Calculated properties

[rev-vdW-DF2] Hg₂WO₄ (mercurous tungstate) [#15]: conduction-band effective mass = 0.55 m₀
[PBE+U] CdMnSe₂ [#6]: conduction-band effective mass = 0.13 m₀